Simulation summary

Calculations on ZnBr2·2H2O (Immm, No. 71) with DFT-HSE06 yield a calculated E_g of 5.04 eV.